Computed values

compound; symmetry; case; functional; heat of solution of V [eV]; heat of solution of V at saturation [eV]; change of volume by one atom of V [Å³]
Hf4C3N; R-3m; dilute V solute; r2SCAN; -0.19; 1.02; -4.1